{"formula": "monoclinic HfO2", "sg": "No. 14", "case": "pair made of titanium at the hafnium position and a vacant hafnium site (Ti_{Hf}–Vac_{Hf})", "xc": "HSE", "remark": "the host may rearrange around Ti_Hf–v_Hf(-2); Ti_Hf–v_Hf can rearrange into a lower defect; the host may rearrange around v_Hf(-2)", "binding energy (positive if they attract) (Ti_Hf(0) + v_Hf(-2) → Ti_Hf–v_Hf(-2)) [eV]": 0.63}